Calculated properties

Crystal	System	Method	Remark	Result
m-HfO₂(010) with TiN(001) top and bottom electrodes and 7.5 additional O atoms per nm²	Hf atom (bonded to 1 F at 2.02 Å and 5 O at 2.02 to 2.19 Å; bonded to the added F; 3.1 Å into the monoclinic HfO2(010) from the electrode's outer plane) at F on O's site (1.6 Å into the monoclinic HfO2(010) from the electrode's outer plane) in a stack	r²SCAN ΔSCF	atoms' shifts narrowly missed their lab check; one small model of the interface; the oxide's binding energies are probably too high	offset of the solid's Fermi-referenced Hf 4f binding energy from the vacuum-referenced Hf 4f ionization energy of gaseous HfF₄ -8.47 eV
amorphous HfO₂ sandwiched between TaN(001) electrodes	Hf atom (bonded to 7 O at 1.98 to 2.62 Å; 3.5 Å into the amorphous HfO2 from the electrode's outer plane) in a stack	LAK ΔSCF on r²SCAN geometries	atoms' shifts narrowly missed their lab check; one small model of the interface; a final state screened by an electron from the metal, up to 1 eV under the poorly screened one; the oxide's binding energies are probably too high	offset of the solid's Fermi-referenced Hf 4f binding energy from the vacuum-referenced Hf 4f ionization energy of gaseous HfF₄ -7.77 eV
m-HfO₂(010) between two Mo(110) contacts (5.6 extra O/nm²)	Hf atom (bonded to 7 O at 2.01 to 2.24 Å; 3.2 Å into the monoclinic HfO2(010) from the electrode's outer plane) in a stack	PBEsol ΔSCF on r²SCAN geometries	atoms' shifts narrowly missed their lab check; one small model of the interface; the oxide's binding energies are probably too high	offset of the solid's Fermi-referenced Hf 4f binding energy from the vacuum-referenced Hf 4f ionization energy of gaseous HfF₄ -8.67 eV
monoclinic HfO₂(001) film with TaC(001) top and bottom electrodes	Hf atom (bonded to 6 O at 1.98 to 2.17 Å; 3.4 Å into the monoclinic HfO2(001) from the electrode's outer plane) in a stack	LAK ΔSCF on r²SCAN geometries	atoms' shifts narrowly missed their lab check; one small model of the interface; a final state screened by an electron from the metal, up to 1 eV under the poorly screened one; the oxide's binding energies are probably too high	offset of the solid's Fermi-referenced Hf 4f binding energy from the vacuum-referenced Hf 4f ionization energy of gaseous HfF₄ -8.27 eV
interface model of orthorhombic HfO₂(100) on a-SiO₂	mean line of the regular Hf atoms inside the orthorhombic HfO2 in a stack	r²SCAN ΔSCF on HSE06 geometries	one small model of the interface	difference of the Hf 4f binding energy from that of gaseous HfF4 (the solid's counted from the valence band maximum of orthorhombic HfO2, and the gas's from the vacuum level) -10.83 eV
orthorhombic-phase Hf₀.₅Zr₀.₅O₂ layer contacted on both sides by tungsten (001)	Hf atom (bonded to 6 O at 2.07 to 2.21 Å and 1 W at 3.67 Å; 2.5 Å into the orthorhombic Hf0.5Zr0.5O2 from the electrode's outer plane that the polarization points towards) in a stack	PBEsol ΔSCF on r²SCAN geometries	atoms' shifts narrowly missed their lab check; one small model of the interface; a final state screened by an electron from the metal, up to 1 eV under the poorly screened one; the oxide's binding energies are probably too high	offset of the solid's Fermi-referenced Hf 4f binding energy from the vacuum-referenced Hf 4f ionization energy of gaseous HfF₄ -8.71 eV
amorphous HfO₂ sandwiched between Ti₃AlC(001) electrodes	Hf atom (bonded to 5 O at 2.01 to 2.27 Å and 1 Al at 3.02 Å; 2.6 Å into the amorphous HfO2 from the electrode's outer plane) in a stack	r²SCAN ΔSCF	atoms' shifts narrowly missed their lab check; one small model of the interface; the stack's own moments are left out; a final state screened by an electron from the metal, up to 1 eV under the poorly screened one; the oxide's binding energies are probably too high	offset of the solid's Fermi-referenced Hf 4f binding energy from the vacuum-referenced Hf 4f ionization energy of gaseous HfF₄ -8.75 eV
monoclinic HfO2(010) between Pt(111) electrodes	Hf atom (bonded to 5 O at 1.96 to 2.69 Å and 1 Pt at 2.62 Å; 2.5 Å into the monoclinic HfO2(010) from the electrode's outer plane) in a stack	LAK ΔSCF on r²SCAN geometries	atoms' shifts narrowly missed their lab check; one small model of the interface; the oxide's binding energies are probably too high	offset of the solid's Fermi-referenced Hf 4f binding energy from the vacuum-referenced Hf 4f ionization energy of gaseous HfF₄ -9.50 eV
monoclinic HfO2(010) between W(110) electrodes	Hf atom (bonded to 5 O at 2.02 to 2.50 Å and 1 W at 2.92 Å; 2.5 Å into the monoclinic HfO2(010) from the electrode's outer plane) in a stack	LAK ΔSCF on r²SCAN geometries	atoms' shifts narrowly missed their lab check; one small model of the interface; a final state screened by an electron from the metal, up to 1 eV under the poorly screened one; the oxide's binding energies are probably too high	offset of the solid's Fermi-referenced Hf 4f binding energy from the vacuum-referenced Hf 4f ionization energy of gaseous HfF₄ -9.70 eV
orthorhombic Hf₀.₅Zr₀.₅O₂ thin film between (111)-oriented TiN electrodes, with 5.6 additional oxygen atoms per square nanometer	Hf atom (bonded to 5 O at 2.05 to 2.15 Å and 1 F at 2.17 Å; bonded to the added F; 3.0 Å into the orthorhombic Hf0.5Zr0.5O2 from the electrode's outer plane that the polarization points towards) at F on O's site (2.0 Å into the orthorhombic Hf0.5Zr0.5O2 from the electrode's outer plane that the polarization points towards) in a stack	r²SCAN ΔSCF	atoms' shifts narrowly missed their lab check; one small model of the interface; the oxide has a head-to-head domain wall; a final state screened by an electron from the metal, up to 1 eV under the poorly screened one; the oxide's binding energies are probably too high	offset of the solid's Fermi-referenced Hf 4f binding energy from the vacuum-referenced Hf 4f ionization energy of gaseous HfF₄ -8.81 eV
amorphous HfO2 between Ru(0001) electrodes	Hf atom (bonded to 6 O at 2.01 to 2.23 Å; 3.1 Å into the amorphous HfO2 from the electrode's outer plane) in a stack	PBEsol ΔSCF on r²SCAN geometries	atoms' shifts narrowly missed their lab check; one small model of the interface; the stack has a lower, rebuilt form; the oxide's binding energies are probably too high	offset of the solid's Fermi-referenced Hf 4f binding energy from the vacuum-referenced Hf 4f ionization energy of gaseous HfF₄ -8.99 eV
a-Al₂O₃/a-InGa₃Zn₂O₈ stack	added Hf atom (bonded to 6 O at 1.97 to 2.82 Å; 1.7 Å into the amorphous InGa3Zn2O8 from the interface) at Hf on Ga's site with added H (charge +2; 2.5 Å into the amorphous InGa3Zn2O8 from the interface) in a stack	PBEsol ΔSCF on HSE06 geometries	atoms' shifts narrowly missed their lab check; one small model of the interface; includes a wider rearrangement of the stack	Hf 4f ΔBE, solid (vs. amorphous InGa₃Zn₂O₈ VBM) minus HfF₄ gas (vs. vacuum level) -9.82 eV
amorphous HfO2 and amorphous SiO2 between TiN(001) electrodes with 1.7 more O per nm²	Hf atom (bonded to 6 O at 2.01 to 2.44 Å and 1 N at 2.33 Å; 2.5 Å into the amorphous HfO2 from the electrode's outer plane) in a stack	PBEsol ΔSCF on r²SCAN geometries	atoms' shifts narrowly missed their lab check; one small model of the interface; a final state screened by an electron from the metal, up to 1 eV under the poorly screened one; the oxide's binding energies are probably too high	offset of the solid's Fermi-referenced Hf 4f binding energy from the vacuum-referenced Hf 4f ionization energy of gaseous HfF₄ -8.28 eV
a-HfO₂/a-InGaZnO₄ stack	mean line of the regular Hf atoms inside the amorphous HfO2 in a stack	r²SCAN ΔSCF on HSE06 geometries	one small model of the interface	Hf 4f ΔBE, solid (vs. amorphous InGaZnO₄ VBM) minus HfF₄ gas (vs. vacuum level) -10.92 eV